Simulation summary

At the GGA-PBEsol level, SrHfTaNbO8 (Cm) (remark: doubtful: the cell and its end members may not have kept one structure) shows an energy of mixing ΔE$_{mix}$ (reference states: SrHfTa$_2$O$_8$ and SrHfNb$_2$O$_8$, both in space group Cm) of -0.425 meV atom⁻¹.